Simulation summary

We ran HSE06 on Heusler TiCo2Si and found that its mean atomic volume is 11.8 A^3/atom.
We ran PET-OMat-S (machine-learned potential) on KNaLiSb (No. 160) and found that its lowest optical phonon frequency at Γ (imaginary shown as negative) is 76.30 1/cm, its κl,avg (300 K) is 1.533 W/m·K, its lattice thermal conductivity κ⊥ (normal to c) at 300 K is 1.926 W/m·K, its κph ∥ c at 300 K is 0.747 W/m·K and its isotropic average of the lattice thermal conductivity tensor at 300 K in the absence of isotopic disorder is 1.539 W/m·K.
We ran r²SCAN on TaNbCo2Si2 (No. 115) (+1.5% biaxial strain in (001), no Poisson relaxation) and found that its εs is 30.5.
When NbZn2Al (No. 123) is calculated with HISS+SOC, the DOS within ~0.2 eV of EF is 0.173 states/eV per atom and the ⟨vF⟩ is 8.876 10⁵ m/s.
When CsRb2PF6 (No. 146) is calculated with SevenNet-0 (machine-learned potential), the mean atomic volume is 21.5 A^3/atom.
We ran TM on LiInO2 (R-3m) and found that its mean atomic volume is 10.9 A^3/atom.
When BeZnTe2 (No. 115) (+1.5% strain along [001], no Poisson relaxation) is calculated with SCAN, the calculated min. direct gap is 2.390 eV.
When PdCu2Al (No. 123) is calculated with LDA, the DOS within ~0.2 eV of EF is 0.396 states/eV per atom and the ⟨vF⟩ is 6.499 10⁵ m/s.
We ran vdW-DF3-opt1 on Nb11Os (No. 71) and found that its mean atomic volume is 17.2 A^3/atom.
When ZnCdAlGa3O8 (No. 2) is calculated with MACE-MPA-0 (machine-learned potential), the mean atomic volume is 11.1 A^3/atom.
When Zn2Cd3SeS4 (No. 8) is calculated with PET-MAD-S 1.6 (machine-learned potential), the bulk modulus K is 62 GPa.
We ran r²SCAN on Cs2TeCl4I2 (No. 139) (1.5 GPa) and found that its ΔV/V0 is -9.172 %.
When Si2GeSn (No. 156) is calculated with LDA, the E_form is 0.11 eV per atom.
When In5PAs2Sb2 (C2/m) is calculated with r²SCAN, the lowest optical phonon frequency at Γ (imaginary shown as negative) is 42.11 1/cm.
When Ag2HOCl (No. 99) is calculated with optB88-vdW, the calculated band gap is 0.00 eV.
We ran PET-OMat-S (machine-learned potential) on LiBeP (No. 194) and found that its bulk modulus K is 51 GPa.
When BiSb3P4Te4 (No. 1) is calculated with r²SCAN+D3(BJ), the lowest optical phonon frequency at Γ (imaginary shown as negative) is 22.73 1/cm.
We ran MACE-MPA-0+D3(BJ) (machine-learned potential) on Ge2ZrTiO8 (No. 35) and found that its mean atomic volume is 10.6 A^3/atom.
We ran PET-MAD-S 1.6 (machine-learned potential) on TaSiP (P4/nmm) and found that its bulk modulus K is 173 GPa.
When Au3GaSb2 (No. 139) is calculated with r²SCAN, the crystal density is 11.19 g/cm3, the mean nearest-neighbor separation is 2.740 Å, the a is 3.909 Å, the lattice constant c is 17.56 Å and the mean bond length between the Ga site and its 6 nearest neighbours is 2.846 Å.
When YAuInGa4 (No. 123) is calculated with AM05+SOC (remark: doubtful: it includes the strain energy of another functional's geometry), the E_form is -0.37 eV per atom.
We ran PBEsol on HfMoC (P31m) and found that its DOS within ~0.2 eV of EF is 0.587 states/eV per atom, its GH is 129.7 GPa, its VRH-averaged elastic modulus E is 330.5 GPa, its stiffness matrix element C11 is 418.1 GPa, its stiffness matrix element C12 is 146.4 GPa and its stiffness matrix element C13 is 161.5 GPa.
We ran PBEsol on KNa2Au3C6 (No. 12) and found that its electron effective mass is 0.31 m_0.
We ran HSE06 on Al2NP (R3m) (at 10 GPa) and found that its calculated band gap is 0.31 eV.
We ran PBEsol on Sc4Te3SeS3 (C2) and found that its electron effective mass is 0.24 m_0.
We ran PBEsol on Sc5SbBi4 (No. 71) and found that its lowest optical phonon frequency at Γ (imaginary shown as negative) is 40.82 1/cm.
When KNa2As (R3m) (on the lattice of KNa2P) is calculated with OFR2 (remark: doubtful: the gap is so narrow that the bands may be crossed or inverted), the calculated band gap is 0.12 eV.
When Mg4ZnSn (No. 123) is calculated with r²SCAN, the crystal density is 3.246 g/cm3, the mean nearest-neighbor separation is 2.827 Å, the a is 4.627 Å, the lattice constant c is 6.721 Å and the mean bond length between the Zn site and its 8 nearest neighbours is 2.811 Å.
When Li2Sc2STe3 (C2) is calculated with r²SCAN+D3(BJ)-ATM, the E_form is -1.36 eV per atom.
When Zn6GeO8 (No. 225) is calculated with MVS, the electron effective mass is 0.26 m_0.
When CaNiCuSi2 (I-4m2) is calculated with HSE06, the stiffness matrix element C33 is 173.8 GPa, the stiffness matrix element C44 is 61.02 GPa, the ν (Hill average) is 0.282, the longitudinal sound speed in the polycrystalline material is 6.170 km s⁻¹, the polycrystalline transverse sound velocity is 3.402 km s⁻¹ and the Debye characteristic temperature from elastic data is 450.8 K.
When BaSrPdAl (R3m) is calculated with mBEEF, the DOS within ~0.2 eV of EF is 0.958 states/eV per atom and the ⟨vF⟩ is 3.111 10⁵ m/s.